Simulation summary

At the HISS level, O vacancy near the amorphous SiO2/amorphous InGaZnO4 interface (model 2) (5.4 Å into the amorphous SiO2 from interface 1, total charge 0, reaction: Si-Si + H2O → Si-OH + H-Si) (remark: one path at one site in one model; may include a change elsewhere in the stack; not checked against measurements) shows an Ea,fwd of 2.71 eV, a reverse activation energy of 2.79 eV and a reaction energy of -0.08 eV.
According to r2SCAN+rVV10, a threefold-coordinated Si atom with one dangling bond and three C neighbours, near the interface between SiO2 and 4H-SiC(1-100) (0.2 Å into the 4H-SiC from interface 1, total charge 0, reaction: Si• + H2 → Si-H + H) (remark: one path at one site in one model; a doubtful saddle; no saddle lies above both ends; the same calculation in HSE06 missed its lab check) has an Ea,fwd of 0.89 eV.
According to HISS, Si dangling bond back-bonded to two Si and one O near the SiO2/Si(001) interface (1.2 Å into the Si from interface 1, total charge 0, reaction: Si-H + H2O → Si-OH + H2) (remark: one path at one site in one model; not checked against measurements) has an Ea,fwd of 1.47 eV.
According to r²SCAN, a Si dangling bond (backed by two Si and one Ge, a model of the Pb1 centre) near the interface of SiO2 on Si0.75Ge0.25(001) strained to the silicon lattice (1.0 Å into the Si0.75Ge0.25 from interface 1, total charge 0, reaction: Si-H + H′2 → Si-H′ + HH′) (remark: one path at one site in one model; the same calculation in HSE06 missed its lab check) has an Ea,fwd of 2.53 eV, a reverse activation energy of 2.68 eV and a reaction energy of -0.15 eV.
At the r²SCAN level, a Si dangling bond (backed by two Si and one O) near the interface of HfO2/SiO2 on Si(001) (0.6 Å into the Si from interface 1, the upper (001) face of Si against SiO2, total charge 0, reaction: Si• + HF → Si-F + H) (remark: one path at one site in one model; the released atom ends up bonded, not free; not checked against measurements) shows an Ea,fwd of 1.73 eV, a reverse activation energy of 1.72 eV and a reaction energy of 0.01 eV.